First-principles data

| crystal | symmetry | system | theory | shortest Re–C distance around Re (×4) [Å] | Re–C bond-stretching force constant (4 nearest C neighbours) [eV/Å²] |
|---|---|---|---|---|---|
| 3C-SiC | F-43m | Re on Si's site, charge +1, 2 unpaired electrons | DFT-PBEsol | 1.98 | 15.1 |